DFT results

[r²SCAN] Fe3IrP2 (Pmc21): mean atoms-in-molecules (AIM) basin volume for Fe = 9.5 Å3, mean atoms-in-molecules (AIM) basin volume for Ir = 15.7 Å3, mean atoms-in-molecules (AIM) basin volume for P = 12.4 Å3
[r²SCAN] V5Ni4Pt (No. 123): mean atoms-in-molecules (AIM) basin volume for V = 10.2 Å3, mean atoms-in-molecules (AIM) basin volume for Ni = 13.7 Å3, mean atoms-in-molecules (AIM) basin volume for Pt = 17.2 Å3
[r²SCAN+rVV10] C4H3CuI2N2 (No. 19): mean atoms-in-molecules (AIM) basin volume for Cu = 14.4 Å3, mean atoms-in-molecules (AIM) basin volume for C = 10.2 Å3, mean atoms-in-molecules (AIM) basin volume for N = 15.2 Å3, mean atoms-in-molecules (AIM) basin volume for H = 6.2 Å3, mean atoms-in-molecules (AIM) basin volume for I = 42.9 Å3
[r²SCAN+U] Na4FeO3 (No. 9): mean atoms-in-molecules (AIM) basin volume for Na = 9.4 Å3, mean atoms-in-molecules (AIM) basin volume for Fe = 18.5 Å3, mean atoms-in-molecules (AIM) basin volume for O = 20.6 Å3